With rev-vdW-DF2, we obtain for AlMeCl2 adsorbed on bare cubic TaN(100), distorted (associative (non-dissociative) adsorption at 0.65 nm⁻²) (remark: the thin slab distorts; the surface is metastable, as it has a lower form) a shortest bond from adsorbate Cl to surface Ta of 2.62 Å.